Simulation summary

SnGeS2Se2 [P21/m, monoclinic], two-dimensional crystal, 2-layer slab | DFT-r2SCAN (remark: doubtful) | electron effective mass 0.32 m_e
LaAs5 [P21/m, monoclinic], substitutional P on the As site (5-fold site), substitution level 1/30 | SG4 (remark: doubtful: it includes the strain energy of another functional's geometry) | substitutional energy 0.06 eV
Ge2Si [Cmc21, orthorhombic] | DFT-PBEsol | average volume per atom 21.9 A^3/atom
Sc3CoZn2 [P4/mmm] | DFT-r2SCAN | second-order elastic constant C13 65.65 GPa | second-order elastic constant C33 121.6 GPa | second-order elastic constant C44 72.12 GPa | largest atomic spin magnetic moment 1.376 Bohr magnetons | Poisson's ratio ν_H in the Hill approximation 0.239 | polycrystalline longitudinal sound velocity 5.580 km s⁻¹
SrBi2Al2O7 [R32, rhombohedral], substitutional Sn on the Bi site, substitution level 1/8 | DD-RSH-CAM (remark: doubtful) | computed largest gap near E_F 3.424 eV
(110)-oriented Ti3Nb2Ru5 surface [P4/mmm, tetragonal], 6.5 Å thick layer | PET-OMat-S (machine-learned potential) | surface energy per unit area 2.31 J/m^2
Zr4O4TeS3 [Cm] | r²SCAN+D3(BJ) (remark: doubtful: the gap is so narrow that the bands may be inverted) | m_h* (harmonic average over directions) 0.414 m_e
BaSrMg4 [F-43m], neutral H interstitial, 24-atom cell | optB88-vdW | electronic density of states near the Fermi level (within about 0.4 eV) 0.771 states/eV per atom
RbCdInIBr5 [P1] | MACE-MPA-0+D3(BJ) (machine-learned potential) | polycrystalline shear modulus in the Voigt-Reuss-Hill approximation 4.57 GPa | polycrystalline Young's modulus (Hill) 12.20 GPa | highest Γ-point phonon frequency of the simulation cell 181.1 1/cm | Poisson's ratio ν_H in the Hill approximation 0.335 | polycrystalline longitudinal sound velocity 2.095 km s⁻¹ | polycrystalline shear wave velocity 1.043 km s⁻¹
BiSb3S2Se2Te2 [Pm, monoclinic] | r²SCAN+D3(BJ) (remark: doubtful: the cell and its end members may not have kept one structure) | mixing energy relative to Sb2SSeTe and Bi2SSeTe in the P21/m structure 9.572 meV per atom
MgS [P63mc, hexagonal] | DFT-r2SCAN | length of lattice vector a 4.004 angstrom | lattice parameter c 19.51 angstrom | volumetric mass density 2.073 g/cc | mean nearest-neighbor separation 2.447 angstrom | minimum atomic pair distance r_min 2.444 angstrom [experimental value: MgS (NaCl type, Fm-3m): density 2.66 g/cm³]
(11-20)-oriented Mg2YPd4Al surface [R-3m, rhombohedral], 4.5 Å thick layer | r²SCAN+D3(BJ) | WF 3.57 eV
L12 TiIr3 [Pm-3m], Au substituting for Ir, 1 in 24 | HSEsol | electronic density of states near the Fermi level (within about 0.4 eV) 0.465 states/eV per atom
ScHf4In5 [P4/mmm, tetragonal], neutral Hf-on-Sc antisite defect, 40 atoms/cell | DFT-r2SCAN | electronic density of states near the Fermi level (within about 0.4 eV) 0.610 states/eV per atom
(110)-oriented Pt surface [I4/mmm, tetragonal], 7.1 Å thick layer | WC (remark: doubtful: it includes the strain energy of another functional's geometry) | surface energy per unit area 1.77 J/m^2 [experimental value: Pt (Fm-3m): mean surface energy 2.28 J/m² (solid at melting point)]
(100)-oriented Ca2Zn3 surface [P4/mbm, tetragonal], 14.1 Å thick layer | DFT-r2SCAN | surface energy per unit area 0.65 J/m^2
RuAl2 [Fddd], Ag substituting for Al, 1 in 16 | SevenNet-0 (machine-learned potential) | substitutional energy 1.40 eV
SrAcO2I [I4mm, tetragonal], substitutional S on the I site, substitution level 1/5 | DFT-PBEsol | total spin magnetic moment of the cell 1 Bohr magnetons | largest atomic spin magnetic moment 0.360 Bohr magnetons
K2CuO2 [I4/mmm] | PBEsol+U | magnetic moment per atom 0.20 μB/atom
Sr2Au4Ge3As [P-4m2], neutral Ge vacancy (4-fold site), 30-atom cell, from the pure elements | SevenNet-l3i5 (machine-learned potential) | ΔE_f -0.15 eV
MnAuO3 [P21/m], (100) surface, 8.9 Å film | LDA+U (remark: not the ground state) | largest atomic spin magnetic moment 4.210 Bohr magnetons
ScAlO3 perovskite [Pnma, orthorhombic], substitutional Ag on the Al site, substitution level 1/8 | DSH (remark: doubtful) | computed largest gap near E_F 3.917 eV
Sr3NBi [Pm-3m], Ge substituting for N, 1 in 7 | r²SCAN+D3(BJ)-ATM (remark: doubtful) | total spin magnetic moment of the cell 0.185 Bohr magnetons | largest atomic spin magnetic moment 0.065 Bohr magnetons
(010)-oriented Ta5Pd surface [Cmmm, orthorhombic], 20.2 Å thick layer | DFT-PBEsol | electronic density of states near the Fermi level (within about 0.2 eV) 0.990 states/eV per atom